{"formula": "NpSb", "sg": "Fm-3m, no. 225", "xc": "PBEsol", "net moment [μB per atom]": 1.96}
{"formula": "Al3N7Sc3Y", "sg": "Cm, no. 8", "xc": "r2SCAN", "calculated widest gap near the Fermi level [eV]": 0.995, "calculated gap between filled and empty levels [eV]": 0.995}
{"formula": "ordered AlP0.2Sb0.8(100) surface", "sg": "I-4, no. 82", "case": "film 4.7 angstroms in thickness", "xc": "LDA", "remark": "doubtful: it includes the strain energy of another functional's geometry", "surface energy [J/m²]": 0.93}
{"formula": "CsGaBr4", "sg": "Pnma", "case": "(001) surface, 10.0 Å film", "xc": "PET-OMAD-S (machine-learned potential)", "surface energy [J/m²]": 0.03}